Computed values

## WC-type NbN (P-6m2), (11-20) surface, 11.8 Å film
PBE results
workfunction: 4.06 eV
measured: NbN (phase not stated): work function = 3.92 eV